Computed values

- atomic Cl adsorbed on Si-terminated IrSi(011) (axes b < a < c) precovered with 2.5 CH$_2$CHCH$_2$ per nm², simulation cell of 1.57 nm² in the surface plane: optB88-vdW//rev-vdW-DF2 (remark: the same calculation in rev-vdW-DF2 missed its lab check on clean surfaces) E$_{ad}$ (negative = bound) -3.37 eV, change in E$_{ads}$ with respect to the pristine surface (positive = less strongly bound) 0.23 eV
- clean Mo(110) surface, band of the symmetric Mo-C stretch of CH3 bonded to three Mo (one mode per cell) at the reacting site after the step NMe2* → NMe* + CH3* (earlier: NMe2 is adsorbed alone), lateral cell size 1.1 nm²: PBEsol (remark: such values missed their lab check in r2SCAN+rVV10; the product may have lower forms) wave number (harmonic) 404 cm^-1
- amorphous mixed oxide of indium, gallium and zinc in the atomic proportions 1:4:1, O atom (bonded to 3 Ga; 3.33 Å from the defect) at an O vacancy holding two H (charge 0; as two H on metals; the missing O was bonded to 3 Ga; nearest metals Ga at 2.1 Å, Ga at 2.3 Å, Ga at 2.9 Å, Zn at 3.0 Å and Ga at 3.2 Å): r2SCAN (remark: not checked against measurements; a learned potential made the glass; includes a lasting rearrangement of the glass; with the core hole its sign may differ) O 1s BE shift (initial state only) vs. mean O BE of the defect-free film 0.77 eV, initial-state chemical shift of the O 1s XPS binding energy from the same atom's defect-free value 0.09 eV
- diamond cubic Si (Fd-3m), gold–tin complex (Au$_\text{Si}$–Sn$_\text{Si}$), most stable geometry for each charge state: HSE06 (remark: the spin is unsure) relaxation volume for q = -1, E$_F$ at the VBM 13.5 Å3, relaxation volume in charge state -1 with the Fermi level at the conduction band minimum 16.3 Å3, minimum dE_f/dε over defect orientations for biaxial tensile strain in the (001) plane, q = -1, E$_F$ at the VBM -160 meV/%, max. slope of formation energy vs. (001) biaxial tensile strain across orientational variants of the defect, q = -1, E$_F$ = VBM -75 meV/%, strain derivative of the defect formation energy for uniaxial stress along [110] (tensile strain positive), charge state -1, E$_F$ at the VBM, minimum over defect orientations -112 meV/%, max. dE_f/dε over orientations (uniaxial stress ∥ [110], tensile ε > 0, q = -1, E$_F$ = E$_{VBM}$) 30 meV/%
- diffusion of subsurface H toward the W(100) surface, 1.2 H atoms/nm², from the most stable subsurface site within 2.15 Å of the surface to the most stable surface site, tunneling neglected: BEEF-vdW + harmonic transition-state theory on rescaled rev-vdW-DF2 geometries and vibrations (remark: the same calculation in rev-vdW-DF2 missed its lab check; almost no barrier, so only a formal rate) log₁₀(k/s⁻¹) at 200 °C 13.0, log₁₀(k/s⁻¹) at 300 °C 13.1, log₁₀(k/s⁻¹) at 400 °C 13.1
- a regular Si-Si bond with added 2 Cl near the interface of nitrided SiO2 on Si(001), 1.2 Å into the Si from interface 1: HSE06 (remark: one site in one model; one charge is only metastable; includes a wider rearrangement of the stack; the defect moves or rebonds away from this site; this method missed its lab check) thermodynamic transition level ε(+2/0) relative to the Si valence band maximum -0.07 eV
- Cu replacing Al at the coincidence interface between RuAl(110) and Ti(0001), solute on the most open Al site, interfacial coverage 1 atom / 1.26 nm², surface cells matched 10:18, rotation 5.3°, Ti strained -2.2% and -4.2%: r2SCAN (remark: not checked against measurements; an idealized interface, with no sites tried inside the Ti; a lower structure may exist; a lower, rearranged form isn't counted) energy of the segregated solute minus that of the solute on a substitutional site in bulk RuAl -0.50 eV
- 3C-SiC (F-43m), phosphorus–vacancy complex (P$_\text{Si}$–v$_\text{Si}$), 3C polytype, charge -1, Cs symmetry, atom: the defect's P, with 4 C as neighbours: r2SCAN Einstein frequency along the stiffest axis (all other atoms fixed) 580 cm^-1, Einstein wavenumber along the intermediate principal axis (all other atoms fixed) 502 cm^-1, single-atom vibrational frequency in the softest direction with all other atoms frozen 475 cm^-1
- hydroxylated wurtzite ZnO(0001), with 5.6 bridging OH per nm², surface Zn atom (bonded to 4 O; 1.2 Å below the adsorbate-free surface's top heavy atom; one of 3 alike) beside reacted SiHCl3 (split into Cl2HSi (on O) and Cl (on Zn)), coverage 0.92 per nm²: r2SCAN ΔSCF on r2SCAN+rVV10 geometries (remark: its lab check passed, but had no case like this; the slab has an unscreened polarization field; other products may be lower) final-state contribution to the Zn 2p3/2 core-level shift relative to the substrate peak 0.22 eV
- cassiterite (SnO$_2$), tantalum–vacancy complex (Ta$_\text{Sn}$–v$_\text{Sn}$), charge -2, spin 1/2, about C1 symmetry, nucleus: Sn with 6 O at 2.05 to 2.08 Å, 3.98 Å from the atom with the most spin: r2SCAN on HSE06 geometries (remark: the isotropic part lacks core polarization) isotropic ¹¹⁹Sn hyperfine coupling constant A$_{iso}$ 33.1 MHz, axial component b of the tin-119 hyperfine tensor (A∥ = A$_{iso}$ + 2b) -0.33 MHz
- initially bare GaAs(110), after adsorbing 6.7 HBr per nm², removal of one surface atom as GaBr3(g), 1.35 nm² cell: RPBE//r2SCAN+rVV10 (remark: not checked against measurements; a rebuilt layer, which a real surface needn't reach; an upper bound) removal energy at the easiest site found, with any ligands taken from the surface 0.34 eV
- alpha-Al2O3 (R-3c), Hf on Al's site next to Hf on Al's site, charge -1, spin 1/2, about Ci symmetry, nucleus: O with 2 Al at 1.74 to 1.83 Å and 2 Hf at 2.09 to 2.11 Å, 2.09 Å from the atom with the most spin, mean of 2 alike: r2SCAN on HSE06 geometries (remark: in a test radical the isotropic part was over 25% off the all-electron value) ¹⁷O isotropic hyperfine coupling constant -4.46 MHz, electron–nuclear dipolar coupling constant T for ¹⁷O (A∥ = A$_{iso}$ + 2T) -3.92 MHz
- Pt_Zr in a-Ni$_{50}$Zr$_{50}$, mean value over the sites sampled: r2SCAN (remark: not checked against measurements; a learned potential made the glass; only 2 sites gave a value) substitutional formation energy referenced to bulk Pt and bulk Zr -1.29 eV
- isolated TiO$_2$(110) slab of 12 cation layers cleaved from bulk anatase (I41/amd), HF adsorbed on both faces, 1 per 25 Å² on each: one-shot HSE06 on r2SCAN+rVV10 orbitals and geometries (remark: not checked against measurements; sensitive to the arrangement of H; one-shot gaps come out too wide in this compound; the k-mesh can miss a band edge) electron affinity (EA) based on the bulk conduction band edge, averaged over the top and bottom surfaces 5.86 eV
- the gas-phase dissociative electron attachment e⁻ + CrCpF → CrCp⁻ + F: ωB97M-V//ωB97X-D3(BJ) (remark: not checked against measurements) minimum energy thermochemically required for the reaction at 0 K 4.88 eV
- low-density a-SiO$_2$, reaction Si-O + HCl → Si-Cl + H-O of one molecule with one Si-O bond, minimum over the sampled bonds of this type: r2SCAN+rVV10 (remark: this method missed its lab check on reaction energies; the glass is a bond-switching model) reaction energy relative to the gas-phase molecule and the pristine glass (negative = exothermic) -0.27 eV
- a-HfO$_2$ with OH coverage of 6.7 nm⁻², Al atom (in CH4AlO; bonded to O and C, and to 2 O of the surface) of the adsorbed product of the step O-AlMe2* + H2O → O-AlMe(OH)* + CH4 (earlier: AlMe3 monomer binds at O-H and loses Me as CH4), areal coverage of 0.84 per square nanometer: r2SCAN ΔSCF on r2SCAN+rVV10 geometries (remark: its lab check passed, but had no case like this; one small patch, and a learned potential made the glass; its calibration, in a metal, may not carry over; the product may have lower forms) binding energy E$_b$ of the aluminum 2p3/2 level with respect to the vacuum level of the surface without adsorbates (calibrated to one measured line) 78.29 eV
- glassy InGaZnO$_4$, reaction Zn-O + H2S → Zn-SH + H-O of one molecule with one Zn-O bond, at one 1.92 Å bond picked as typical, with the attacked Zn bonded to 4 O, and the leaving O to 1 Ga, 1 Zn and 1 In at angles of 110° and 113° to the bond, in the product: r2SCAN+rVV10 (remark: a learned potential made the glass; other bonds change too) distance between the attacked Zn and the leaving O 3.77 Å, separation between the Zn under attack and the incoming molecule's S 2.26 Å, internuclear distance r from the transferred H to the S of the attacking molecule 2.92 Å, interatomic distance between the departing O and the migrating H 0.98 Å
- a 6-atom Mo cluster on bare IrO2(110), lowest form found, unreacted with the surface: PBEsol (remark: the same calculation in r2SCAN+rVV10 missed its lab check; a larger cell may hold a lower, longer shape; rests on an intact structure that is metastable against reacting with the surface; the thin slab distorts) E$_{form}$ per atom (vs. bulk metal) 0.92 eV, cluster binding energy per atom with respect to atoms in vacuum (> 0 if bound) 6.20 eV, E_4 + E_2 − E$_N$ (adsorbed clusters, N the total number of atoms) -0.42 eV, E_3 + E_3 − E$_N$ (adsorbed clusters, N the total number of atoms) 0.03 eV
- In-Zn-O in the amorphous phase (In:Zn at. ratio 1:2), O atom (bonded to 3 In and 1 Zn at 1.94 to 2.28 Å), undefected host, quenched structure no. 5: r2SCAN (remark: such values missed their lab check; a learned potential made the glass) ¹⁷O quadrupole coupling constant (C_Q) -2.99 MHz, electric field gradient asymmetry parameter 0.77
- non-crystalline In$_2$O$_3$, O atom (bonded to 4 In; 3.15 Å from the defect) at interstitial H (charge -1; as a hydroxyl; nearest metals In at 2.4 Å, In at 2.6 Å, In at 2.6 Å, In at 2.9 Å and In at 2.9 Å): HSE06 on r2SCAN geometries (remark: such values missed their lab check; a learned potential made the glass; it may ionize in a larger cell; metals trap two of the electrons, and in HSE06 such forms are almost never as stable as charge +1; includes a lasting rearrangement of the glass) ¹⁷O quadrupole coupling constant (C_Q) -2.58 MHz
- amorphous Ga-Zn oxide (Ga:Zn = 5:1), O atom (bonded to 3 Ga at 1.83 to 1.95 Å), defect-free, quenched sample 6: r2SCAN (remark: such values missed their lab check; a learned potential made the glass) ¹⁷O quadrupole coupling constant (C_Q) 5.39 MHz, electric field gradient asymmetry parameter 0.41
- oxygen vacancy in amorphous In–W–O (In:W = 5:1), mean across sites: HSE06 (relaxed in HSE06) (remark: a learned potential made the glass; not checked against measurements; the RPA puts such levels lower in energy; single trapped electrons weren't searched, and may be lower in hybrids; leaves out sites that trap nothing; at some sites another trap is over 1 eV lower) transition level (2+/0) below E$_c$ 0.00 eV, thermodynamic transition level ε(+2/0) measured downwards from the CBM, after any downhill hop in each charge state -0.17 eV, ε(+2/0) below the CBM, with both charge states at the same site 0.29 eV
- In-Zn-O in the amorphous phase (In:Zn at. ratio 1:1), O atom (bonded to 1 In and 3 Zn at 1.99 to 2.26 Å), undefected host, quenched structure no. 6: HSE06 on r2SCAN geometries (remark: such values missed their lab check; a learned potential made the glass) ¹⁷O quadrupole coupling constant (C_Q) 4.24 MHz
- TiN (Fm-3m), Rh on N's site: RPBE on r2SCAN geometries (remark: not checked against measurements) dissolution energy of Rh with bulk Rh and N$_2$ as reference states 6.02 eV
- N vacancy close to the GaN(0001)/Al$_2$O$_3$ interface, 6.2 Å inside GaN from interface 2, Al$_2$O$_3$/GaN on the (000-1) N face: TASK (remark: one site in one model; the same calculation in HSE06 missed its lab check) ε(+1/0) − E$_{VBM}$, GaN 2.57 eV, ε(0/-1) − E$_{VBM}$, GaN 2.66 eV
- hydrogen interstitial defect in amorphous In-Ga-Mg oxide of metal composition In:Ga:Mg = 1:1:1, in charge state -1, bonded as H–O(Ga)(Mg)2 with O–Ga 1.87 Å and O–Mg 2.10, 2.20 Å, next O 1.65 Å from H: r2SCAN (remark: a learned potential made the glass; this method's wavenumbers just missed their lab check) O-H stretching mode frequency (harmonic) 2965 cm^-1, O-H bond length 1.004 Å, q$_{Bader}$(H) 0.61 e
- monoclinic ZrO$_2$, substitutional selenium impurity at the oxygen site (Se$_\text{O}$), defect charge +3, S = 1/2, O position (3 × Zr, d$_{avg}$ = 2.09 Å), ~C1 point symmetry: PBEsol on HSE06 geometries (remark: this charge is never the stable one) integrated spin density summed over all O sites 0.48 electrons, integrated spin density summed over all Se sites 0.43 electrons, integrated spin density summed over all Zr sites 0.09 electrons
- a single Ti adatom on bare NiAl(110): r2SCAN+rVV10 d$_{TS}$(ad–Ni), shortest, lowest-barrier hop 2.18 Å, adatom z coordinate at the saddle point of the easiest hop, with the clean surface's topmost atom at z = 0 1.83 Å, net Bader charge at the saddle point of the lowest-energy hopping path 0.91 e, absolute Hirshfeld spin moment of the adatom at the saddle point of the easiest hop 1.83 μB
- TaN (P-6m2), Bi migration by the vacancy mechanism, on Ta's site, paired with a vacancy of Ta, rich limits set by the pure elements or spontaneous vacancies, ignoring other compounds: optB86b-vdW on r2SCAN geometries (remark: the same calculation in r2SCAN missed its lab check; a structure wasn't relaxed in its final electronic state; diffusion in real samples may be far faster) activation energy for diffusion including vacancy formation in the tantalum-rich limit 6.66 eV, activation energy for diffusion including vacancy formation in the nitrogen-rich limit 4.00 eV
- O vacancy plus N close to the interface between SiO$_2$ and the (1-100) face of GaN, at a depth of 0.7 Å in amorphous SiO$_2$ from interface 1: r2SCAN (remark: one site in one model; includes a wider rearrangement of the stack; not checked against measurements) energy required to remove the N atom to a free neutral atom at fixed defect charge 0 4.52 eV, binding energy relative to an isolated N atom (positive if bound) with the Fermi level at the valence band maximum of GaN 3.86 eV, N binding energy relative to the gas-phase atom (positive when bound, E$_F$ midway between the VBM and CBM of GaN) 4.59 eV, N binding energy E$_b$ (free-atom reference, positive if bound, E$_F$ at the GaN CBM) 5.77 eV
- wurtzite Al$_{0.67}$Sc$_{0.33}$N(0001) thin-film capacitor with its top and bottom Pt(111) electrodes shorted together, 8 cation planes thick, ordered alloy with zigzag chains of the rarer cation, fcc Pt strained to fit the film, abrupt single-domain model, with 1 N removed and 1 O added for each outermost cation at its top interface: LDA on r2SCAN+rVV10 geometries (remark: not checked against measurements) [E(P↑) − E(P↓)]/A -0.16 J/m2